Simulation summary

transition-state theory on HSE06-D3(BJ)//r2SCAN+rVV10 predicts that the reaction O-H* + HfCl4 → O-HfCl3* + HCl (first ligand exchange) on α-quartz SiO2(10-10) with 7.6 vicinal silanols per nm² (1.31 nm² cell) (remark: r2SCAN+rVV10 missed its lab check on barriers; a lower path may exist) has a log10 r (r in s⁻¹ per free site), from the gas phase at 1 Torr and 300 °C of 4.4, a log10 r (r in s⁻¹ per free site), from the gas phase at 1 Torr and 400 °C of 4.0, a log10[k(100 °C)/s⁻¹], starting from the adsorbed state of 4.1, a log10[k(200 °C)/s⁻¹], starting from the adsorbed state of 6.1, a log10[k(300 °C)/s⁻¹], starting from the adsorbed state of 7.4 and a log10[k(400 °C)/s⁻¹], starting from the adsorbed state of 8.3.

transition-state theory on r2SCAN+rVV10 predicts that the reaction SiF4(g) → SiF3* + F* (dissociative adsorption) at two neighbouring rebonded atoms at a step's foot (bare Si and bare Si) on otherwise hydrogen-covered silicon (001)-(2×1) surface with SB steps in the rebonded configuration (in-plane supercell area 4.73 nm²) (remark: this method missed its lab check on barriers) has a log10 r (r in s⁻¹ per free site), from the gas phase at 1 Torr and 400 °C of 0.5, a log10 r (r in s⁻¹ per free site), from the gas phase at 1 Torr and 600 °C of 1.0, a log10 r (r in s⁻¹ per free site), from the gas phase at 1 Torr and 800 °C of 1.4 and a log10 r (r in s⁻¹ per free site), from the gas phase at 1 Torr and 1000 °C of 1.6.

transition-state theory on HSE06-D3(BJ)//r2SCAN+rVV10 predicts that the reaction SiH3Cl(g) → SiH3* + Cl* (dissociative adsorption; SiH3 goes to the Ge atom and Cl to the Si atom) at the two atoms of one dimer (bare Si and bare Ge) on otherwise H-covered Si(001)-2×1 (2.36 nm² cell) (remark: r2SCAN+rVV10 missed its lab check on barriers) has a log10 r (r in s⁻¹ per free site), from the gas phase at 1 Torr and 400 °C of 3.7, a log10 r (r in s⁻¹ per free site), from the gas phase at 1 Torr and 600 °C of 3.4, a log10 r (r in s⁻¹ per free site), from the gas phase at 1 Torr and 800 °C of 3.2, a log10 r (r in s⁻¹ per free site), from the gas phase at 1 Torr and 1000 °C of 3.0, a log10[k(400 °C)/s⁻¹], starting from the adsorbed state of 10.5 and a log10[k(600 °C)/s⁻¹], starting from the adsorbed state of 10.8.

transition-state theory on rev-vdW-DF2//r2SCAN+rVV10 predicts that the reaction SiCl4(g) → SiCl3* + Cl* (dissociative adsorption; SiCl3 goes to the C atom and Cl to the Si atom) at two bonded surface atoms (bare Si and bare C) on otherwise H-saturated 4H-SiC(11-20) (in-plane supercell area 1.07 nm²) (remark: r2SCAN+rVV10 missed its lab check on barriers) has a log10 r (r in s⁻¹ per free site), from the gas phase at 1 Torr and 1100 °C of 1.0, a log10 r (r in s⁻¹ per free site), from the gas phase at 1 Torr and 1350 °C of 1.2, a log10 r (r in s⁻¹ per free site), from the gas phase at 1 Torr and 1600 °C of 1.3, a log10[k(1100 °C)/s⁻¹], starting from the adsorbed state of 10.0 and a log10[k(1350 °C)/s⁻¹], starting from the adsorbed state of 10.2.

transition-state theory on HSE06-D3(BJ)//r2SCAN+rVV10 predicts that the reaction AsH3(g) → AsH2* + H* (dissociative adsorption) at the two atoms of one dimer (bare Ge and bare Ge) on otherwise H-covered Ge(001)-2×1 (2.56 nm² cell) (remark: r2SCAN+rVV10 missed its lab check on barriers) has a log10 r (r in s⁻¹ per free site), from the gas phase at 1 Torr and 300 °C of 3.9, a log10 r (r in s⁻¹ per free site), from the gas phase at 1 Torr and 400 °C of 3.7, a log10 r (r in s⁻¹ per free site), from the gas phase at 1 Torr and 500 °C of 3.5, a log10[k(300 °C)/s⁻¹], starting from the adsorbed state of 6.8, a log10[k(400 °C)/s⁻¹], starting from the adsorbed state of 7.7 and a log10[k(500 °C)/s⁻¹], starting from the adsorbed state of 8.3.

transition-state theory on r2SCAN+rVV10 gives the etch step HBr(g) → Br (on 1 In) + H (on 1 As) (HBr splitting its H-Br bond, starting over In and As) on bare (110) facet of InAs (1.57 nm² slab cell) (remark: not checked against measurements) a log10 r (r in s⁻¹ per free site) from the gas phase at 1 Torr, 600 °C of 4.2, a log10 of the kinetic constant in s⁻¹ for the adsorbed molecule passing over the barrier at 25 °C of 10.1, a log10 of the kinetic constant in s⁻¹ for the adsorbed molecule passing over the barrier at 250 °C of 10.7 and a log10 of the kinetic constant in s⁻¹ for the adsorbed molecule passing over the barrier at 600 °C of 11.1.

transition-state theory on HSE06-D3(BJ)//r2SCAN+rVV10 gives the reaction GeH4(g) → GeH3* + H* (dissociative adsorption) at the two atoms of one dimer (bare Si and bare Si) on clean Si0.25Ge0.75(001)-2×1 (2.51 nm² cell) (remark: r2SCAN+rVV10 missed its lab check on barriers; one random arrangement of the alloy) a log10 r (r in s⁻¹ per free site), from the gas phase at 1 Torr and 300 °C of 3.3, a log10 r (r in s⁻¹ per free site), from the gas phase at 1 Torr and 400 °C of 3.3, a log10 r (r in s⁻¹ per free site), from the gas phase at 1 Torr and 500 °C of 3.2, a log10[k(300 °C)/s⁻¹], starting from the adsorbed state of 9.3, a log10[k(400 °C)/s⁻¹], starting from the adsorbed state of 9.7 and a log10[k(500 °C)/s⁻¹], starting from the adsorbed state of 10.0.

transition-state theory on RPBE//r2SCAN+rVV10 gives the reaction SiH4(g) + H* → SiH3* + H2(g) (exchange with a surface group; the molecule's H atom bonds to the surface group's H atom, and the rest of the molecule stays on the surface) at a surface P atom on H-capped InP(001)-2×2 (each dimer carrying one hydrogen atom, supercell area 1.39 nm²) (remark: not checked against measurements) a log10 r (r in s⁻¹ per free site), from the gas phase at 1 Torr and 400 °C of -9.9, a log10 r (r in s⁻¹ per free site), from the gas phase at 1 Torr and 550 °C of -7.5 and a log10 r (r in s⁻¹ per free site), from the gas phase at 1 Torr and 700 °C of -5.8.

transition-state theory on r2SCAN+rVV10 gives the etch step (*N)2(*NH)SiCl + HF(g) → (*N)2SiClF···*NH2 (HF adding across the Si-N back bond (to *NH)) on β-Si3N4(0001) slab capped with 6.0 NH2/nm² and 6.0 NH/nm² (A_cell = 1.50 nm²) (remark: this method missed its lab check on barriers) a log₁₀ of the barrier-crossing rate (s⁻¹ per free site) from the gas phase at 250 °C and 1 Torr of -5.4, a log₁₀ of the barrier-crossing rate (s⁻¹ per free site) from the gas phase at 600 °C and 1 Torr of -2.3, a log base 10 of the per-second reaction rate constant of the adsorbed species at 25 °C of -13.6, a log base 10 of the per-second reaction rate constant of the adsorbed species at 250 °C of -2.5 and a log base 10 of the per-second reaction rate constant of the adsorbed species at 600 °C of 3.5.